First-principles data

crystal  symmetry  case  theory  remark  result
LuLiSn2  P4/nmm  on the lattice of LuZnSn2  WC  -  density of states within about 0.2 eV of the Fermi level 0.490 states/eV per atom
CaTaNO2  I4/mcm, no. 140  -  PBEsol  -  mean electron mass 0.34 m_e
Cu2InAlO4  P2/m, no. 10  pressure: 4.5 GPa  HSE06  -  computed band gap 2.64 eV
WTeO6  P-3, no. 147  -  MACE-MPA-0 (machine-learned potential)  -  volume 12.8 Å³/atom
BaCaZn2  R3m  -  r²SCAN  -  density of states within about 0.2 eV of the Fermi level 0.855 states/eV per atom; mean Fermi velocity 3.320 10⁵ m/s
Li2CaY3S6  C2/m, no. 12  -  PBEsol  -  energy of formation -2.01 eV/atom
Pd6SbTe2  I4mm  at 2.5 GPa  r²SCAN  -  density of states within about 0.2 eV of the Fermi level 0.497 states/eV per atom
Cr7Pb  I4/mmm, no. 139  -  SOGGA  doubtful  density of states within about 0.2 eV of the Fermi level 0.462 states/eV per atom; spin polarisation near the Fermi level -57.17 %; largest spin moment on one atom 1.926 μB
Cs2RbVOF5  I4mm  -  PET-OMat-S (machine-learned potential)  without LO-TO splitting  top optical phonon 864 cm-1
Pb2Hg2SeTe3  Cm  -  sX-LDA  -  computed smallest direct gap 0.502 eV
C2H6Cl2SSe  P21, no. 4  -  mBEEF  doubtful: it includes the strain energy of another functional's geometry  energy of formation -0.27 eV/atom
Zr3Ta3Ir2  Pmm2, no. 25  -  HSE06  -  volume 18.1 Å³/atom